Zn3Al [I4/mmm]
functional: r2SCAN+rVV10
formation energy per atom: 0.04 eV atom⁻¹

SrIr2Ge2 [I4/mmm], (001) surface
functional: r2SCAN+rVV10
workfunction: 1.77 eV